Simulation summary

Compound  Space group  Method  Volume [Å³ per atom]
PtIrTaTiGe₂  #25  hybrid DFT (HSE06)  17.6